Computed values

- Cd$_{3}$ZnS$_{4}$ [I-42m], temperature: 300, grain: 20: DFT-r2SCAN highest principal lattice thermal conductivity (LTC) at 300 K from an r2SCAN phonon BTE calculation 9.66 W/m-K, isotopically pure average lattice thermal conductivity at 300 K (r2SCAN, BTE) 9.78 W/m-K, fractional four-phonon contribution to the inverse lifetime of heat-carrying phonons at 300 K from Boltzmann transport theory at the r2SCAN level 24.9 %, κ-weighted median phonon MFP (r2SCAN, BTE, 300 K) 169.5 nm, a-axis lattice thermal conductivity at 300 K (r2SCAN, phonon BTE) 9.66 W/m-K, component of the lattice thermal conductivity tensor along b at 300 K (DFT-r2SCAN, BTE) 9.66 W/m-K
- Ba5GeBr4 [I4/m]: DFT-r2SCAN bulk modulus B$_{0}$ 26 GPa
- Sc$_{3}$AlO$_{6}$ [R-3]: DFT-HSE06 theoretical direct band gap 6.34 eV
- Ta$_{5}$Ga$_{3}$ [I4/mcm], (101)-oriented surface: DFT-r2SCAN surface energy σ 2.40 J/m^2
- Ca$_{3}$CdO$_{4}$ [Pmmn]: r2SCAN+rVV10 magnetic moment 0.00 Bohr magnetons per atom
- Hf$_{3}$TiC$_{4}$ [Pm-3m]: G0W0 from r2SCAN excited-electron lifetime at 2 eV from one-shot GW 16.1 fs, λ$_{IMFP}$ of electrons at an energy of 2 eV (G0W0) 8.1 nm, λ$_{IMFP}$ of electrons at an energy of 5 eV (G0W0) 1.6 nm, G0W0 hole lifetime at 2 eV 14.8 fs, G0W0 hole inelastic mean free path at 2 eV 8.3 nm
- CaMg2N2 [P-3m1]: DFT-r2SCAN crystal density 2.97 g/cm³, energy above the lowest-energy combination of other phases -47 meV/atom, cohesive energy per atom 4.01 eV atom⁻¹
- ZrOTe [P4/nmm]: HSE06+D3 κ$_{L}$ along a at 300 K (HSE06, BTE) 15.58 W/m-K, lattice thermal conductivity along the b axis at 300 K from the Boltzmann transport equation with HSE06 15.58 W/m-K, c-axis lattice thermal conductivity at 300 K from the Boltzmann transport equation with HSE06 2.81 W/m-K, τ$_{4ph}$⁻¹/τ$_{tot}$⁻¹ for heat-carrying phonons at T = 300 K (HSE06, Boltzmann equation) 3.4 %, largest principal value of the lattice thermal conductivity tensor at 300 K (HSE06, phonon BTE) 15.58 W/m-K, phonon MFP at 50% of cumulative κ$_{L}$ at 300 K from the HSE06 Boltzmann transport equation 42.4 nm